First-principles data

Crystal & Functional & Remark & k_min(300 K) in the Cahill-Pohl model [W/m·K] & High-temperature limit of the Cahill-Pohl minimum thermal conductivity [W/m·K] & Longitudinal wave velocity [km s⁻¹] & Transverse acoustic velocity [km s⁻¹] \\
\hline
melt-quenched amorphous SnO₂-Ga₂O₃-ZnO (19 mol% Ga₂O₃ and 6 mol% ZnO, balance SnO₂) & r2SCAN+rVV10 & a learned potential made the glass & 1.0 & 1.2 & 5.49 & 2.85 \\
amorphous Al45Y30Si25 oxide & r2SCAN+rVV10 & a learned potential made the glass & 1.1 & 1.3 & 6.24 & 3.37 \\
amorphous Ge31Sb31Se38 & r2SCAN+rVV10 & a learned potential made the glass; its conductivities tend to be high & 0.32 & 0.33 & 2.63 & 1.47 \\
amorphous Sn60Mg24Ge16 oxide & r2SCAN+rVV10 & a learned potential made the glass & 1.0 & 1.2 & 5.47 & 2.86 \\
melt-quenched amorphous HfO₂-SrO-Ta₂O₅ (32.8 mol% SrO and 5.8 mol% Ta₂O₅, balance HfO₂) & r2SCAN+rVV10 & a learned potential made the glass & 0.79 & 0.86 & 4.39 & 2.29 \\
melt-quenched amorphous Y₂O₃-doped ZrO₂ (3.6 mol% Y₂O₃) & r2SCAN+rVV10 & a learned potential made the glass & 1.1 & 1.3 & 6.00 & 3.18 \\
melt-quenched amorphous Se₅₀Te₂₆Ge₂₄ & r2SCAN+rVV10 & a learned potential made the glass; its conductivities tend to be high & 0.24 & 0.24 & 2.14 & 1.17 \\
melt-quenched amorphous Al₂O₃-ZrO₂-TiO₂ (32 mol% ZrO₂ and 8 mol% TiO₂, balance Al₂O₃) & r2SCAN+rVV10 & a learned potential made the glass & 1.3 & 1.7 & 7.28 & 3.95 \\
melt-quenched amorphous Si₀.₉₂Ge₀.₀₈O₂ & r2SCAN+rVV10 & a learned potential made the glass; the cells have voids & 1.0 & 1.2 & 5.88 & 3.56 \\
amorphous Si59P27Al14 oxide & r2SCAN+rVV10 & a learned potential made the glass & 1.0 & 1.2 & 5.57 & 3.36 \\
melt-quenched amorphous Nb₂O₅-doped Al₂O₃ (21 mol% Nb₂O₅) & r2SCAN+rVV10 & a learned potential made the glass & 1.3 & 1.6 & 7.05 & 3.85 \\
amorphous Al68Ti20Si12 oxide & r2SCAN+rVV10 & a learned potential made the glass & 1.4 & 1.8 & 7.51 & 4.07 \\
melt-quenched amorphous HfOxNy (N/(N+O) = 0.48) & r2SCAN+rVV10 & a learned potential made the glass & 0.92 & 1.0 & 4.88 & 2.54 \\
amorphous Sb12Ge11As6Te71 & r2SCAN+rVV10 & a learned potential made the glass; its conductivities tend to be high & 0.24 & 0.24 & 2.25 & 1.20 \\
melt-quenched amorphous Te₈₈Si₁₂ & r2SCAN+rVV10 & a learned potential made the glass; its conductivities tend to be high & 0.22 & 0.22 & 2.11 & 1.15 \\
melt-quenched amorphous Ge₄₂Te₃₆Si₂₂ & r2SCAN+rVV10 & a learned potential made the glass; its conductivities tend to be high & 0.42 & 0.43 & 3.33 & 1.92 \\